Computed values

compound, space group, case, experimental value, theory, result
Pd5PbGe, P4/mmm, -, -, DFT (PBEsol), min. optical phonon freq. at Γ (imag. as negative) 82.93 cm-1
orthorhombic TaCoNiAl5, "Pmm2, no. 25", -, -, DFT (PBEsol), min. optical phonon freq. at Γ (imag. as negative) 120.3 cm-1
C12H30I4N2, C2/m, at 1.5 GPa, -, r2SCAN meta-GGA, min. optical phonon freq. at Γ (imag. as negative) 25.86 cm-1; average high-frequency dielectric constant 3.546; zero-frequency electronic refractive index (directional average) 1.883
monoclinic La4Fe4AlGa, "C2, no. 5", -, -, PET-OMat-S (machine-learned potential), min. optical phonon freq. at Γ (imag. as negative) 59.00 cm-1
Nb2Ni2GeSi, Pmc21, -, -, PET-OMat-S (machine-learned potential), min. optical phonon freq. at Γ (imag. as negative) 95.41 cm-1
orthorhombic K2PdS2, "Cmc21, no. 36", -, -, r2SCAN meta-GGA, min. optical phonon freq. at Γ (imag. as negative) 24.43 cm-1
orthorhombic MnFe8Pd3, "Pmmm, no. 47", -, -, DFT (PBEsol), min. optical phonon freq. at Γ (imag. as negative) 115.3 cm-1
CuAu-ordered copper indium sulfide, -, -, "CuInS2 (chalcopyrite, I-42d): refractive index 2.6", WC, min. optical phonon freq. at Γ (imag. as negative) 63.65 cm-1; 589 nm reflectivity 26.43 %; n at 589 nm 2.825; imaginary part of the refractive index at 589 nm 0.854; n at 193 nm 1.826; imaginary part of the refractive index at 193 nm 1.789
TiMo2Cu, P4mm, -, -, PET-OMat-S (machine-learned potential), min. optical phonon freq. at Γ (imag. as negative) 142.3 cm-1
tetragonal Zr4GaSi, "I422, no. 97", -, -, HSE06 hybrid DFT, min. optical phonon freq. at Γ (imag. as negative) 110.5 cm-1
monoclinic Sr2GaTe4, "P21/m, no. 11", -, -, PET-OMAD-S (machine-learned potential), min. optical phonon freq. at Γ (imag. as negative) 31.43 cm-1
trigonal VWSi2C4, "P3m1, no. 156", -, -, PET-OMAD-S (machine-learned potential), min. optical phonon freq. at Γ (imag. as negative) 82.49 cm-1